Relaxed structures from a DFT study of these cases:
- the reaction Hf* + dmpe(g) → Hf(dmpe)* (dmpe = 1,2-bis(dimethylphosphino)ethane) at a top Hf atom (originally bonded to 4 O and 3 Cl) on chlorinated monoclinic HfO2(-111), with 9.2 Cl per nm²
- the reaction Hf(dmpe)* + 4 Cl* → Hf vacancy + HfCl4(dmpe)(g) (dmpe = 1,2-bis(dimethylphosphino)ethane) at a top Hf atom (originally bonded to 4 O and 3 Cl) on chlorinated monoclinic HfO2(-111), with 9.2 Cl per nm²
- the reaction Hf* + 4 Cl* → Hf vacancy + HfCl4(g) at a top Hf atom (originally bonded to 4 O and 3 Cl) on chlorinated monoclinic HfO2(-111), with 9.2 Cl per nm²
- the reaction Hf* + 4 Cl* + dmpe(g) → Hf vacancy + HfCl4(dmpe)(g) (dmpe = 1,2-bis(dimethylphosphino)ethane) at a top Hf atom (originally bonded to 4 O and 3 Cl) on chlorinated monoclinic HfO2(-111), with 9.2 Cl per nm²
- a top Hf atom (originally bonded to 4 O and 3 Cl) carrying 1 dmpe (dmpe = 1,2-bis(dimethylphosphino)ethane) on chlorinated monoclinic HfO2(-111), with 9.2 Cl per nm²

They can include metastable forms and reference structures, such as a clean host or a free molecule. Learned potentials proposed many of the starting structures, and made any amorphous part.

A slab (C6Cl24H16Hf36O60P2), relaxed in r2SCAN+rVV10 with the first 42 atoms held:
144
Lattice="11.8704 0 0 -4.9449 11.0328 0 0 0 30" pbc="T T F"
Cl 4.511 2.11 6
Cl -1.092 5.788 6.001
Cl 5.171 9.465 6
Cl -0.351 2.509 6.469
Cl 5.913 6.187 6.468
Cl 0.31 9.863 6.469
Cl 7.944 3.608 6.684
Cl 2.34 7.286 6.684
Cl -3.265 10.963 6.684
Cl 7.888 0.628 6.99
Cl 2.283 4.305 6.99
Cl -3.322 7.982 6.99
O 10.39 0.469 8.192
Hf 9.594 2.335 8.177
O 4.785 4.146 8.191
Hf 3.989 6.012 8.177
O -0.821 7.824 8.192
Hf -1.616 9.69 8.177
Hf 3.752 2.41 8.281
Hf -1.853 6.087 8.281
Hf 4.413 9.765 8.281
O 4.139 0.48 8.472
O -1.466 4.158 8.473
O 4.799 7.835 8.473
Hf 6.124 0.074 8.667
Hf 0.519 3.752 8.666
Hf 6.784 7.429 8.666
O 1.78 2.051 8.759
O 8.045 5.729 8.76
O 2.44 9.406 8.759
Hf 0.452 0.42 8.874
Hf 6.717 4.098 8.874
Hf 1.112 7.775 8.874
O 5.896 2.092 9.122
O 0.29 5.77 9.121
O 6.556 9.447 9.121
O -0.585 2.196 9.509
O 5.681 5.873 9.509
O 0.076 9.551 9.509
O 8.383 2.891 9.671
O 2.777 6.569 9.671
O -2.828 10.246 9.671
O 3.744 2.911 10.413
O -1.808 6.588 10.374
O 4.427 10.279 10.373
O 6.586 0.221 10.741
O 7.285 7.56 10.732
O 1.042 3.862 10.759
O 0.222 0.283 10.99
O 6.483 3.948 10.986
O 0.881 7.638 10.983
Hf -0.107 5.691 11.241
Hf 5.412 2.057 11.29
Hf 6.09 9.357 11.267
O 4.865 7.756 11.446
O 4.168 0.4 11.503
O -1.373 4.079 11.472
Hf -0.271 2.307 11.646
Hf 0.337 9.669 11.606
Hf 8.542 3.504 11.671
Hf 5.997 5.954 11.669
Hf 2.941 7.172 11.692
Hf -2.709 10.809 11.691
O 4.036 5.367 11.833
Hf 8.382 0.095 11.901
O 9.684 1.678 11.865
Hf -2.844 7.374 11.923
O -1.571 9.026 11.859
Hf 2.824 3.75 12.036
O 8.146 5.465 12.179
O 2.349 9.241 12.224
O 1.746 1.785 12.35
O 7.229 1.952 12.502
O -4.021 9.268 12.516
O 1.646 5.608 12.553
O -1.046 6.543 12.838
O 4.504 2.848 12.926
O 5.079 10.116 12.897
O 6.195 6.246 13.571
O -0.173 2.845 13.694
O 3.196 7.435 13.743
O 0.391 10.143 13.745
O 8.84 3.582 13.812
O -2.409 10.851 13.835
O 7.968 0.013 13.984
O -3.215 7.329 14.041
O 2.344 3.677 14.178
Hf 2.127 9.053 14.324
Hf 1.516 1.662 14.45
Hf 7.727 2.015 14.536
Hf 7.673 5.375 14.507
O 0.12 0.056 14.557
Hf 2.301 5.8 14.595
O 0.871 7.483 14.639
Hf -3.623 9.312 14.587
O 6.469 3.643 14.722
Hf -1.1 6.975 14.746
Hf 5.026 10.618 14.857
O 9.687 1.534 14.969
Hf 4.461 3.417 15.048
O 4.107 5.288 14.984
Hf -1.381 3.434 15.197
O -2.109 5.327 15.208
O -1.659 8.842 15.17
Hf -0.833 10.721 15.24
O 3.417 1.587 15.251
Cl 6.157 8.5 15.613
O 3.395 9.47 15.833
Cl 6.125 1.092 16.234
Cl 0.403 5.29 16.278
Cl 0.372 2.268 16.657
Cl 7.237 5.963 16.802
Cl 8.691 3.124 16.936
Cl -2.908 10.514 16.901
Cl 0.559 9.284 16.999
Cl 3.249 6.835 17.127
Cl 4.279 3.498 17.482
Cl 4.944 10.919 17.635
Hf 3.081 9.152 17.82
H 6.916 7.766 18.637
H 6.956 9.518 18.884
H 7.335 2.254 19.084
C 6.685 8.568 19.34
H 5.135 0.73 19.551
H 8.966 1.799 19.569
Cl 1.716 8.031 19.627
P 4.911 8.529 19.721
C 7.913 1.701 19.825
H 4.839 6.142 19.825
P 2.443 10.992 19.817
C 5.643 0.122 20.304
H 7.264 8.418 20.255
H 0.23 10.175 20.355
C 4.725 6.935 20.569
H 5.335 10.688 20.624
H 7.725 2.133 20.811
H 3.732 6.851 21.005
C 4.741 9.85 21.002
H 5.567 0.629 21.268
H 5.494 6.827 21.335
C 3.307 10.304 21.3
H 2.703 9.472 21.66
H 5.229 9.502 21.919
H 8.262 0.046 22.073

A slab (C6Cl24H16Hf36O60P2), relaxed in r2SCAN+rVV10 with the first 42 atoms held:
144
Lattice="11.8704 0 0 -4.9449 11.0328 0 0 0 30" pbc="T T F"
Cl 4.511 2.11 6
Cl -1.092 5.788 6.001
Cl 5.171 9.465 6
Cl -0.351 2.509 6.469
Cl 5.913 6.187 6.468
Cl 0.31 9.863 6.469
Cl 7.944 3.608 6.684
Cl 2.34 7.286 6.684
Cl -3.265 10.963 6.684
Cl 7.888 0.628 6.99
Cl 2.283 4.305 6.99
Cl -3.322 7.982 6.99
O 10.39 0.469 8.192
Hf 9.594 2.335 8.177
O 4.785 4.146 8.191
Hf 3.989 6.012 8.177
O -0.821 7.824 8.192
Hf -1.616 9.69 8.177
Hf 3.752 2.41 8.281
Hf -1.853 6.087 8.281
Hf 4.413 9.765 8.281
O 4.139 0.48 8.472
O -1.466 4.158 8.473
O 4.799 7.835 8.473
Hf 6.124 0.074 8.667
Hf 0.519 3.752 8.666
Hf 6.784 7.429 8.666
O 1.78 2.051 8.759
O 8.045 5.729 8.76
O 2.44 9.406 8.759
Hf 0.452 0.42 8.874
Hf 6.717 4.098 8.874
Hf 1.112 7.775 8.874
O 5.896 2.092 9.122
O 0.29 5.77 9.121
O 6.556 9.447 9.121
O -0.585 2.196 9.509
O 5.681 5.873 9.509
O 0.076 9.551 9.509
O 8.383 2.891 9.671
O 2.777 6.569 9.671
O -2.828 10.246 9.671
O 3.751 2.908 10.403
O -1.814 6.595 10.365
O 4.425 10.277 10.381
O 6.594 0.22 10.746
O 1.032 3.851 10.745
O 7.283 7.561 10.738
O 0.221 0.284 10.989
O 6.488 3.949 10.989
O 0.882 7.647 10.98
Hf -0.119 5.691 11.228
Hf 5.417 2.058 11.302
Hf 6.092 9.362 11.27
O 4.174 0.406 11.502
O -1.38 4.079 11.474
O 4.875 7.755 11.468
Hf -0.272 2.304 11.637
Hf 0.349 9.67 11.612
Hf 8.538 3.504 11.677
Hf 5.999 5.951 11.681
Hf 2.942 7.186 11.691
Hf -2.7 10.812 11.684
O 4.034 5.374 11.848
Hf 8.386 0.09 11.919
O 9.679 1.682 11.866
Hf -2.837 7.381 11.92
O -1.564 9.032 11.861
Hf 2.831 3.746 12.005
O 8.143 5.475 12.187
O 2.36 9.241 12.239
O 1.75 1.786 12.337
O 7.223 1.945 12.523
O 1.636 5.599 12.49
O -4.012 9.275 12.516
O -1.054 6.544 12.826
O 4.516 2.883 12.925
O 5.087 10.127 12.902
O 6.153 6.147 13.606
O -0.158 2.848 13.685
O 3.181 7.409 13.747
O 0.403 10.162 13.737
O 8.813 3.583 13.82
O -2.395 10.871 13.829
O -3.21 7.324 14.037
O 3.026 11.03 14.017
O 2.353 3.692 14.131
Hf 1.533 1.663 14.436
Hf 2.135 9.052 14.357
Hf 7.694 5.369 14.52
Hf 2.207 5.776 14.519
O 0.852 7.471 14.538
O 0.132 0.074 14.574
Hf 7.705 2.015 14.558
Hf -3.611 9.326 14.583
Hf -1.105 6.988 14.74
O 6.448 3.654 14.79
O 9.679 1.532 14.949
Hf 5.026 10.604 14.876
Hf 4.429 3.489 15.088
O 3.444 1.625 15.23
Hf -1.374 3.4 15.187
O -2.023 5.295 15.18
O -1.656 8.86 15.161
Hf -0.815 10.741 15.229
O 3.92 5.342 15.258
Cl 6.177 8.475 15.517
O 3.441 9.377 15.854
Cl 6.143 1.053 16.257
Cl 0.523 5.439 16.382
Cl 0.415 2.346 16.644
Cl 7.458 6.082 16.807
Cl 8.689 3.132 16.92
Cl 0.655 9.207 16.866
Cl -2.878 10.554 16.898
Cl 4.353 3.412 17.523
Cl 4.996 10.946 17.588
Cl 4.259 7.044 17.704
Hf 3.202 9.123 17.905
H 6.967 2.294 18.839
H 4.88 0.611 19.127
H 6.838 8.23 19.15
H 6.876 9.984 19.362
H 8.586 1.991 19.473
Cl 1.703 7.956 19.498
C 7.525 1.82 19.646
P 7.144 0.041 19.694
C 6.582 9.046 19.83
C 5.343 0.073 19.958
H 0.005 10.092 20
P 4.788 9.007 20.111
H 4.746 6.647 20.533
H 7.224 2.278 20.591
H 9.852 0.26 20.846
H 7.122 8.914 20.77
H 5.111 0.606 20.882
C 4.581 7.53 21.151
C 4.417 10.401 21.249
C 2.901 10.608 21.337
H 3.566 7.484 21.539
H 2.401 9.692 21.661
H 5.301 7.549 21.971
H 7.598 0.365 22.052
H 4.849 10.209 22.235

A slab (C6Cl24H16Hf36O60P2), relaxed in r2SCAN+rVV10 with the first 42 atoms held:
144
Lattice="11.8704 0 0 -4.9449 11.0328 0 0 0 30" pbc="T T F"
Cl 4.511 2.11 6
Cl -1.092 5.788 6.001
Cl 5.171 9.465 6
Cl -0.351 2.509 6.469
Cl 5.913 6.187 6.468
Cl 0.31 9.863 6.469
Cl 7.944 3.608 6.684
Cl 2.34 7.286 6.684
Cl -3.265 10.963 6.684
Cl 7.888 0.628 6.99
Cl 2.283 4.305 6.99
Cl -3.322 7.982 6.99
O 10.39 0.469 8.192
Hf 9.594 2.335 8.177
O 4.785 4.146 8.191
Hf 3.989 6.012 8.177
O -0.821 7.824 8.192
Hf -1.616 9.69 8.177
Hf 3.752 2.41 8.281
Hf -1.853 6.087 8.281
Hf 4.413 9.765 8.281
O 4.139 0.48 8.472
O -1.466 4.158 8.473
O 4.799 7.835 8.473
Hf 6.124 0.074 8.667
Hf 0.519 3.752 8.666
Hf 6.784 7.429 8.666
O 1.78 2.051 8.759
O 8.045 5.729 8.76
O 2.44 9.406 8.759
Hf 0.452 0.42 8.874
Hf 6.717 4.098 8.874
Hf 1.112 7.775 8.874
O 5.896 2.092 9.122
O 0.29 5.77 9.121
O 6.556 9.447 9.121
O -0.585 2.196 9.509
O 5.681 5.873 9.509
O 0.076 9.551 9.509
O 8.383 2.891 9.671
O 2.777 6.569 9.671
O -2.828 10.246 9.671
O 3.747 2.911 10.397
O -1.818 6.592 10.365
O 4.434 10.269 10.376
O 6.594 0.211 10.737
O 1.027 3.853 10.748
O 7.284 7.559 10.743
O 0.221 0.285 10.993
O 6.493 3.952 10.985
O 0.882 7.647 10.978
Hf -0.118 5.695 11.227
Hf 5.405 2.059 11.286
Hf 6.099 9.362 11.282
O 4.174 0.407 11.502
O -1.376 4.079 11.494
O 4.878 7.758 11.478
Hf 0.351 9.669 11.612
Hf -0.268 2.305 11.66
Hf 8.547 3.505 11.674
Hf 5.999 5.947 11.676
Hf 2.943 7.184 11.692
Hf -2.701 10.816 11.686
O 4.031 5.375 11.833
Hf 8.396 0.073 11.9
O 9.675 1.681 11.885
Hf -2.834 7.386 11.923
O -1.563 9.036 11.858
Hf 2.831 3.75 12.004
O 8.15 5.471 12.194
O 2.364 9.235 12.234
O 1.757 1.793 12.324
O 7.214 1.933 12.48
O 1.636 5.6 12.488
O -4.009 9.278 12.52
O -1.056 6.558 12.818
O 4.534 2.9 12.919
O 5.104 10.144 12.913
O 6.126 6.097 13.604
O -0.181 2.781 13.723
O 0.421 10.182 13.733
O 8.789 3.547 13.849
O 3.185 7.405 13.752
O -2.406 10.874 13.832
O -3.23 7.323 14.043
O 3.047 11.021 13.988
O 2.357 3.695 14.121
Hf 1.537 1.667 14.436
Hf 2.144 9.051 14.356
Hf 7.64 1.989 14.474
Hf 7.699 5.362 14.5
Hf 2.195 5.778 14.52
O 0.848 7.479 14.511
O 0.112 0.082 14.605
Hf -3.619 9.33 14.589
Hf -1.106 6.983 14.736
O 6.458 3.625 14.847
Hf 5.015 10.638 14.91
Hf 4.423 3.5 15.102
O -2.033 5.282 15.118
O -1.653 8.861 15.127
O 3.484 1.621 15.21
O 9.524 1.571 15.18
Hf -0.805 10.739 15.228
Hf -1.387 3.39 15.284
O 3.892 5.347 15.292
Cl 6.163 8.465 15.501
O 3.448 9.4 15.857
Cl 6.22 1.045 16.287
Cl 0.497 5.465 16.37
Cl 0.582 2.371 16.622
Cl 7.414 5.955 16.795
Cl 0.658 9.2 16.84
Cl -2.854 10.526 16.902
Cl 4.347 3.385 17.525
Cl 9.487 3.442 17.474
Cl 5.063 10.896 17.616
Cl 4.286 7.057 17.74
Hf 3.218 9.132 17.919
H 7.108 2.293 18.675
H 4.882 0.667 19.024
H 6.816 8.252 19.265
H 8.615 1.984 19.528
Cl 1.688 7.979 19.482
H 6.862 10.002 19.506
P 7.127 0.074 19.648
C 7.537 1.841 19.568
C 5.319 0.118 19.861
C 6.545 9.059 19.948
H -0.029 10.14 19.888
P 4.742 9.031 20.173
H 7.127 2.348 20.444
H 4.678 6.675 20.616
H 5.069 0.648 20.782
H 9.803 0.29 20.882
H 7.053 8.908 20.903
C 4.498 7.565 21.219
C 4.346 10.442 21.281
C 2.831 10.666 21.318
H 3.472 7.526 21.579
H 2.311 9.764 21.648
H 7.518 0.442 22.009
H 5.195 7.588 22.06
H 4.746 10.258 22.282

A slab (C6Cl24H16Hf36O60P2), relaxed in r2SCAN+rVV10 with the first 42 atoms held:
144
Lattice="11.8704 0 0 -4.9449 11.0328 0 0 0 30" pbc="T T F"
Cl 4.511 2.11 6
Cl -1.092 5.788 6.001
Cl 5.171 9.465 6
Cl -0.351 2.509 6.469
Cl 5.913 6.187 6.468
Cl 0.31 9.863 6.469
Cl 7.944 3.608 6.684
Cl 2.34 7.286 6.684
Cl -3.265 10.963 6.684
Cl 7.888 0.628 6.99
Cl 2.283 4.305 6.99
Cl -3.322 7.982 6.99
O 10.39 0.469 8.192
Hf 9.594 2.335 8.177
O 4.785 4.146 8.191
Hf 3.989 6.012 8.177
O -0.821 7.824 8.192
Hf -1.616 9.69 8.177
Hf 3.752 2.41 8.281
Hf -1.853 6.087 8.281
Hf 4.413 9.765 8.281
O 4.139 0.48 8.472
O -1.466 4.158 8.473
O 4.799 7.835 8.473
Hf 6.124 0.074 8.667
Hf 0.519 3.752 8.666
Hf 6.784 7.429 8.666
O 1.78 2.051 8.759
O 8.045 5.729 8.76
O 2.44 9.406 8.759
Hf 0.452 0.42 8.874
Hf 6.717 4.098 8.874
Hf 1.112 7.775 8.874
O 5.896 2.092 9.122
O 0.29 5.77 9.121
O 6.556 9.447 9.121
O -0.585 2.196 9.509
O 5.681 5.873 9.509
O 0.076 9.551 9.509
O 8.383 2.891 9.671
O 2.777 6.569 9.671
O -2.828 10.246 9.671
O 3.748 2.921 10.4
O -1.821 6.576 10.358
O 4.427 10.261 10.385
O 6.596 0.211 10.736
O 1.024 3.852 10.749
O 7.285 7.549 10.749
O 0.222 0.287 10.985
O 6.501 3.957 10.994
O 0.891 7.656 10.973
Hf -0.135 5.708 11.247
Hf 5.408 2.06 11.299
Hf 6.101 9.36 11.279
O 4.176 0.42 11.504
O -1.378 4.078 11.505
O 4.884 7.754 11.504
Hf -0.267 2.3 11.625
Hf 0.358 9.678 11.607
Hf 8.544 3.477 11.667
Hf 6.002 5.949 11.697
Hf 2.941 7.187 11.697
Hf -2.704 10.827 11.685
O 9.674 1.671 11.85
O -1.565 9.065 11.825
Hf 8.386 0.073 11.92
O 4.039 5.38 11.852
Hf -2.803 7.422 11.908
Hf 2.823 3.756 12.001
O 8.171 5.451 12.247
O 2.364 9.235 12.247
O 1.75 1.8 12.333
O 7.198 1.91 12.516
O 1.635 5.604 12.488
O -4.009 9.3 12.522
O -1.016 6.647 12.814
O 4.508 2.9 12.923
O 5.103 10.15 12.906
O 6.183 6.085 13.633
O -0.188 2.745 13.691
O 0.432 10.207 13.72
O 8.785 3.482 13.783
O 3.155 7.403 13.761
O -2.422 10.901 13.831
O -3.205 7.327 13.948
O 3.04 11.013 14.024
O 2.319 3.699 14.13
Hf 1.538 1.652 14.439
Hf 7.817 5.345 14.417
Hf 2.123 9.051 14.373
Hf 7.648 1.999 14.549
Hf 2.15 5.78 14.529
O 0.827 7.48 14.548
O 0.119 0.05 14.64
Hf -3.611 9.301 14.619
O 6.439 3.685 14.78
O -1.884 5.181 14.822
Hf -1.132 7.008 14.804
Hf 5.022 10.586 14.894
O -1.625 8.924 15.03
O 9.582 1.512 15.128
Hf 4.421 3.531 15.074
O 3.459 1.659 15.225
Hf -1.373 3.328 15.177
Hf -0.804 10.77 15.205
O 3.857 5.367 15.296
Cl 6.122 8.38 15.39
O 3.449 9.352 15.881
Cl 6.161 1.059 16.295
Cl 0.472 5.492 16.439
Cl 0.435 2.378 16.659
Cl 8.613 6.846 16.668
Cl 8.547 3.529 16.826
Cl 0.641 9.217 16.841
Cl -2.834 10.556 16.894
Cl 4.421 3.445 17.516
Cl 5.105 10.872 17.603
Cl 4.524 7.062 17.796
Hf 3.298 9.068 17.922
H 7.03 2.241 18.712
H 4.927 0.577 18.984
H 8.661 1.918 19.298
H 6.927 8.3 19.337
Cl 1.774 7.872 19.417
C 7.603 1.781 19.515
H 6.912 10.054 19.532
P 7.179 0.015 19.627
C 5.373 0.065 19.839
H 0.032 10.086 19.901
C 6.618 9.115 19.995
P 4.814 9.043 20.197
H 7.347 2.282 20.451
H 5.12 0.625 20.742
H 4.772 6.687 20.658
H 9.818 0.306 20.912
H 7.114 9.007 20.961
C 4.584 7.58 21.254
C 4.378 10.444 21.301
C 2.858 10.626 21.31
H 3.557 7.535 21.61
H 2.357 9.707 21.624
H 7.503 0.391 21.996
H 5.275 7.616 22.098
H 4.766 10.269 22.309

A slab (C6Cl24H16Hf36O60P2), relaxed in r2SCAN+rVV10 with the first 42 atoms held:
144
Lattice="11.8704 0 0 -4.9449 11.0328 0 0 0 30" pbc="T T F"
Cl 4.511 2.11 6
Cl -1.092 5.788 6.001
Cl 5.171 9.465 6
Cl -0.351 2.509 6.469
Cl 5.913 6.187 6.468
Cl 0.31 9.863 6.469
Cl 7.944 3.608 6.684
Cl 2.34 7.286 6.684
Cl -3.265 10.963 6.684
Cl 7.888 0.628 6.99
Cl 2.283 4.305 6.99
Cl -3.322 7.982 6.99
O 10.39 0.469 8.192
Hf 9.594 2.335 8.177
O 4.785 4.146 8.191
Hf 3.989 6.012 8.177
O -0.821 7.824 8.192
Hf -1.616 9.69 8.177
Hf 3.752 2.41 8.281
Hf -1.853 6.087 8.281
Hf 4.413 9.765 8.281
O 4.139 0.48 8.472
O -1.466 4.158 8.473
O 4.799 7.835 8.473
Hf 6.124 0.074 8.667
Hf 0.519 3.752 8.666
Hf 6.784 7.429 8.666
O 1.78 2.051 8.759
O 8.045 5.729 8.76
O 2.44 9.406 8.759
Hf 0.452 0.42 8.874
Hf 6.717 4.098 8.874
Hf 1.112 7.775 8.874
O 5.896 2.092 9.122
O 0.29 5.77 9.121
O 6.556 9.447 9.121
O -0.585 2.196 9.509
O 5.681 5.873 9.509
O 0.076 9.551 9.509
O 8.383 2.891 9.671
O 2.777 6.569 9.671
O -2.828 10.246 9.671
O 3.762 2.917 10.354
O -1.876 6.576 10.416
O 4.446 10.288 10.388
O 6.618 0.184 10.73
O 0.991 3.86 10.725
O 7.288 7.539 10.764
O 0.234 0.281 10.995
O 6.495 3.984 10.962
O 0.883 7.644 10.995
Hf 5.47 2.003 11.231
Hf -0.18 5.698 11.252
Hf 6.102 9.384 11.284
O 4.856 7.761 11.422
O 4.213 0.406 11.507
O -1.411 4.089 11.55
Hf -0.275 2.298 11.642
Hf 5.97 5.968 11.566
Hf 8.508 3.467 11.731
Hf 2.915 7.195 11.715
Hf 0.399 9.646 11.651
Hf -2.677 10.818 11.685
O 4.052 5.377 11.831
O -1.558 9.034 11.809
Hf 8.384 0.101 11.948
O 9.677 1.692 11.86
Hf 2.789 3.768 11.906
Hf -2.81 7.439 12.016
O 1.78 1.825 12.282
O 2.471 9.209 12.261
O 7.227 1.966 12.44
O 7.946 5.489 12.395
O 1.574 5.565 12.472
O -3.964 9.275 12.555
O 4.521 2.908 12.777
O -1.069 6.576 12.898
O 5.164 10.186 12.9
O 0.49 9.975 13.649
O -0.176 2.712 13.679
O 3.039 7.238 13.76
O -2.312 10.958 13.799
O 8.843 3.517 13.909
O 8.027 0.079 14.021
O 2.543 3.72 14.032
Cl 5.765 6.685 14.014
O -3.238 7.337 14.16
Hf 1.532 1.663 14.41
Hf 7.835 5.342 14.539
Hf 1.942 5.681 14.538
Hf 2.258 9.021 14.471
O 0.243 0.088 14.573
O 5.627 1.367 14.702
Hf 7.593 1.968 14.746
Hf 4.546 3.122 14.737
O 6.463 3.834 14.684
Hf -3.453 9.366 14.679
Hf -1.041 6.916 14.903
Hf 5.093 10.677 14.864
O 0.942 7.451 15.04
O -1.481 8.899 14.98
O 0.144 5.054 15.082
Hf -0.646 10.87 15.128
Hf -1.283 3.497 15.213
O 9.644 1.577 15.378
O 3.319 1.7 15.446
O -2.238 5.313 15.37
O 3.854 9.297 15.546
Cl 6.554 8.903 16.235
Cl 3.717 5.117 16.284
Cl 0.621 2.452 16.617
Cl 1.046 9.959 16.697
Cl -2.575 10.515 16.911
Cl 7.305 5.705 17.046
Cl 7.148 2.102 17.122
Cl -1.271 7.272 17.548
Cl 9.884 3.761 17.773
H 0.882 4.868 17.83
H 1.294 6.388 18.63
C 1.121 5.324 18.79
Hf 9.091 5.906 19.002
H 2.027 4.861 19.186
H -1.22 9.617 19.352
Cl 7.381 7.549 19.536
H -0.136 2.69 19.575
P -0.274 5.07 19.93
H -2.827 9.782 20.065
C -1.799 9.485 20.266
C -0.092 3.337 20.449
H 0.61 7.864 20.371
Cl 8.424 4.521 20.81
P -1.756 7.741 20.76
H 0.867 3.203 20.953
H -0.907 3.071 21.121
H -1.377 10.105 21.059
C 0.008 7.486 21.203
C 0.264 5.998 21.423
H 1.318 5.791 21.629
H 0.264 8.083 22.083
H 8.222 7.914 22.224
H -0.317 5.623 22.27
C -2.593 7.697 22.375
H -2.51 6.701 22.809
H -2.152 8.434 23.049

A slab (C6Cl24H16Hf36O60P2), relaxed in r2SCAN+rVV10 with the first 42 atoms held:
144
Lattice="11.8704 0 0 -4.9449 11.0328 0 0 0 30" pbc="T T F"
Cl 4.511 2.11 6
Cl -1.092 5.788 6.001
Cl 5.171 9.465 6
Cl -0.351 2.509 6.469
Cl 5.913 6.187 6.468
Cl 0.31 9.863 6.469
Cl 7.944 3.608 6.684
Cl 2.34 7.286 6.684
Cl -3.265 10.963 6.684
Cl 7.888 0.628 6.99
Cl 2.283 4.305 6.99
Cl -3.322 7.982 6.99
O 10.39 0.469 8.192
Hf 9.594 2.335 8.177
O 4.785 4.146 8.191
Hf 3.989 6.012 8.177
O -0.821 7.824 8.192
Hf -1.616 9.69 8.177
Hf 3.752 2.41 8.281
Hf -1.853 6.087 8.281
Hf 4.413 9.765 8.281
O 4.139 0.48 8.472
O -1.466 4.158 8.473
O 4.799 7.835 8.473
Hf 6.124 0.074 8.667
Hf 0.519 3.752 8.666
Hf 6.784 7.429 8.666
O 1.78 2.051 8.759
O 8.045 5.729 8.76
O 2.44 9.406 8.759
Hf 0.452 0.42 8.874
Hf 6.717 4.098 8.874
Hf 1.112 7.775 8.874
O 5.896 2.092 9.122
O 0.29 5.77 9.121
O 6.556 9.447 9.121
O -0.585 2.196 9.509
O 5.681 5.873 9.509
O 0.076 9.551 9.509
O 8.383 2.891 9.671
O 2.777 6.569 9.671
O -2.828 10.246 9.671
O 3.772 2.906 10.364
O -1.874 6.594 10.413
O 4.448 10.274 10.402
O 6.629 0.194 10.736
O 1.002 3.864 10.734
O 7.281 7.555 10.758
O 0.225 0.269 10.996
O 6.486 3.966 10.97
O 0.883 7.65 10.989
Hf 5.47 2 11.228
Hf -0.197 5.717 11.278
Hf 6.109 9.365 11.292
O 4.845 7.756 11.404
O 4.209 0.397 11.48
O -1.421 4.088 11.488
Hf -0.284 2.296 11.621
Hf 5.986 5.966 11.562
Hf 0.381 9.649 11.644
Hf 8.51 3.511 11.725
Hf 2.919 7.187 11.712
Hf -2.679 10.813 11.683
O 9.665 1.69 11.85
O 4.053 5.356 11.838
O -1.553 9.039 11.841
Hf 2.786 3.76 11.909
Hf 8.405 0.081 11.957
Hf -2.801 7.402 12.049
O 1.771 1.812 12.278
O 2.428 9.203 12.268
O 7.933 5.528 12.366
O 7.228 1.952 12.484
O 1.595 5.601 12.467
O -3.957 9.274 12.567
O 4.503 2.806 12.82
O -1.092 6.554 12.912
O 5.145 10.116 12.94
O -0.144 2.789 13.616
O 0.496 10.068 13.681
O 8.843 3.609 13.813
O 3.07 7.305 13.792
O -2.305 10.995 13.803
Cl 5.739 6.658 13.949
O 8 0.009 14.04
O 2.531 3.736 14.014
O -3.217 7.337 14.202
Hf 1.503 1.708 14.399
Hf 2.201 9.043 14.44
Hf 1.916 5.708 14.519
O 0.24 0.118 14.581
Hf 7.645 2.003 14.608
O 6.451 3.798 14.588
Hf 7.787 5.372 14.671
Hf -3.441 9.374 14.659
Hf 4.545 3.145 14.762
O 9.739 1.563 14.927
Hf 5.133 10.68 14.91
O 0.119 5.089 14.995
O 0.921 7.504 14.96
O -1.476 8.952 15.002
O 5.724 1.413 15.105
Hf -1.331 3.53 15.111
Hf -1.078 6.932 15.052
Hf -0.695 10.91 15.15
O 3.288 1.719 15.436
O -2.258 5.297 15.45
O 3.613 9.496 15.895
Cl 6.505 8.76 16.023
Cl 3.664 5.037 16.266
Cl 0.477 2.596 16.622
Cl 8.411 2.966 16.83
Cl 0.902 9.805 16.823
Cl 7.004 5.854 16.886
Cl -2.645 10.539 16.921
Cl -1.079 7.065 17.495
Cl 10.26 0.183 17.572
Hf 3.329 9.768 17.961
Cl 4.093 7.51 18.179
Cl 7.285 0.7 19.036
H 0.979 6.573 19.07
H -0.641 9.062 19.272
H 7.047 9.657 19.471
H 6.386 8.039 19.724
P 1.648 8.724 19.925
C 1.4 6.923 20.012
C 6.446 9.042 20.144
C -0.029 9.398 20.11
H 0.017 10.487 20.108
H 2.354 6.424 20.173
P 4.783 9.762 20.267
H 10.522 0.997 20.374
H 0.707 6.68 20.819
H -0.475 9.043 21.041
C 10.02 0.332 21.078
H 6.925 9.008 21.125
H 9.069 0.79 21.346
H 4.09 7.718 21.304
C 3.923 8.771 21.55
C 2.429 9.098 21.552
H 2.265 10.162 21.744
H 10.641 0.205 21.966
H 1.902 8.537 22.33
H 4.374 8.955 22.53
